DFT results

Zr6C2N, (101) film, about 10 Å thick ({301} on the underlying tetragonal axes); v2-sregTM; density of states within about 0.2 eV of the Fermi energy: 0.725 states/eV per atom
SrMgGaGe2 (I-4m2); HSE; density of states within about 0.4 eV of the Fermi energy: 0.285 states/eV per atom
Ba2Pd6SiP (R-3m), neutral P self-interstitial, supercell size: 30 atoms; r²SCAN; density of states within about 0.4 eV of the Fermi energy: 0.329 states/eV per atom
RhZn2Al6 (P31m), neutral Al vacancy (4-fold site), supercell size: 27 atoms; HSE; density of states within about 0.4 eV of the Fermi energy: 0.324 states/eV per atom
(100)-oriented SrCa2Zn2 surface (Cmmm), thickness t = 6.6 Å; PET-OMAD-S (machine-learned potential); γ_surf: 0.52 J m⁻²
Ni5AsTeSe (Cmcm); rev-vdW-DF2; V/N: 15.4 Å³ per atom
(100)-oriented SrPd2Sb surface (Pnma), thickness t = 7.8 Å; PET-OMat-S (machine-learned potential); γ_surf: 0.80 J m⁻²
LaRh6Se8 (R-3); r²SCAN; unit cell dimension a: 9.406 Å; cell length c: 11.76 Å
NbPtGe (P-6m2); SevenNet-l3i5 (machine-learned potential); lowest optical-branch frequency at the BZ center (negative for an imaginary mode): 52.12 cm-1
(010)-oriented RbKSe5 surface (Cm), thickness t = 8.4 Å; r2SCAN+D3(BJ); electron affinity: 3.02 eV
(001)-oriented NaMoF6 surface (Fm-3m), thickness t = 12.5 Å; SCAN+rVV10; magnetic moment: 0.12 μB/atom
CeCo3B2 (P6/mmm), neutral Ce vacancy, 36-atom cell; r²SCAN (remark: doubtful); density of states within about 0.4 eV of the Fermi energy: 0.698 states/eV per atom
(010)-oriented ordered Cd0.5Zn0.5O surface (Pna2_1), thickness t = 13.7 Å; HSEsol (remark: doubtful: it includes the strain energy of another functional's geometry); γ_surf: 0.98 J m⁻²
α-Ga2O3 (R-3c), Br substituting for O, 1 in 24; HSE; theoretical widest DOS gap near the Fermi level E_F: 3.598 eV; theoretical HOMO-LUMO gap: 0.000 eV; vs experiment: undoped Ga2O3 (α, corundum, R-3c): band gap = 5.1 eV
(100)-oriented tantalum diboride surface (I4_1/amd), thickness t = 4.8 Å; r²SCAN; WF: 5.25 eV; vs experiment: TaB2 (P6/mmm): work function = 4.06 eV (extrapolated to 0 K from linear high-temperature dependence)
K2NH5 (Cm); GGA-PBEsol; volumetric mass density: 1.329 g/cm³; average nearest-neighbor distance ⟨d_NN⟩: 1.643 Å; unit cell dimension a: 9.031 Å; b-axis lattice constant: 3.935 Å; cell length c: 6.904 Å; β angle of the conventional unit cell: 97.90 °